Within MS0, MnFe2Ni3 (space group P4/mmm) is found to have a D(E) averaged from about 0.4 eV below to about 0.4 eV above EF of 0.699 states/eV per atom, a spin polarisation near the Fermi level of -19.90 % and a highest spin moment of any atom of 3.287 μB.
Within HISS, the (010) facet of W2Si (space group Fddd, No. 70) (8.4 Å thick film) (remark: doubtful: it includes the strain energy of another functional's geometry) is found to have a γ_surf of 3.07 J/m2.
Within HSEsol, a sheet of InScS3 (space group P21/m, No. 11) (1-layer slab) is found to have a calculated Eg of 2.90 eV.
A (11-20) film of AlCoRh2 (thickness ≈ 8 Å) was studied in PBEsol, where its magnetic moment per atom equals 0.38 μB per atom.
Within r2SCAN, Pt substituting for Cu in CaCu2Si (space group P63/mmc) (1 in 16) is found to have a D(E) averaged from about 0.4 eV below to about 0.4 eV above EF of 0.330 states/eV per atom.
A neutral W vacancy (site 2 of 3) in W5NbTa2 (space group Pmm2, No. 25) (32-atom cell, μi = μi(pure element)) was studied in LDA (remark: doubtful: it includes the strain energy of another functional's geometry), where its defect formation energy equals 4.18 eV.
Within r2SCAN, a neutral native Y interstitial in ScY4P5 (space group I4/m, No. 87) (30-atom cell, μi = μi(pure element)) is found to have a defect formation energy of 2.59 eV.
The (100) facet of Al2Hf3 (space group P42/mnm, No. 136) (15.0 Å thick film) was studied in HISS, where its D(E) averaged from about 0.2 eV below to about 0.2 eV above EF equals 0.691 states/eV per atom.
Cr2As (space group P4/nmm, No. 129) was studied in PBEsol (remark: doubtful), where its D(E) averaged from about 0.4 eV below to about 0.4 eV above EF equals 0.873 states/eV per atom, its spin polarisation near the Fermi level equals -21.73 % and its highest spin moment of any atom equals 1.365 μB. In experiments on it, the ordered moment is 0.4 μB (Cu2Sb type, for Cr, M(I) site).
BaSr2Ca4 (space group P3m1) was studied in HISS, where its D(E) averaged from about 0.2 eV below to about 0.2 eV above EF equals 0.927 states/eV per atom.
Within r²SCAN+rVV10, TaHf2Mg3N6 (space group C2/m, No. 12) is found to have a D(E) averaged from about 0.4 eV below to about 0.4 eV above EF of 0.157 states/eV per atom.
The (101) surface of Ba4SrZn5 (space group P4/mmm) (11.6 Å film) was studied in r2SCAN (remark: doubtful), where its D(E) averaged from about 0.2 eV below to about 0.2 eV above EF equals 0.835 states/eV per atom.
A neutral native Zr interstitial in RhZrHf2 (space group P4/mmm, No. 123) (32-atom cell, μi = μi(pure element)) was studied in MACE-MPA-0 (machine-learned potential), where its defect formation energy equals 3.51 eV.
Within HSE06, the (001) facet of RbI3 (space group Pnma, No. 62) (14.7 Å thick film) is found to have an electron affinity χ of 3.81 eV.
Within HSE06, a neutral Mo vacancy in MoMg3O6 (space group R3, No. 146) (70-atom cell, μi = μi(pure element)) (remark: doubtful: it includes the strain energy of another functional's geometry) is found to have a defect formation energy of 15.58 eV.
As substituting for Se in GaPSe4 (space group P-42c) (1 in 32) was studied in r²SCAN+D3(BJ), where its total magnetic moment per cell equals 1 μB and its highest spin moment of any atom equals 0.179 μB.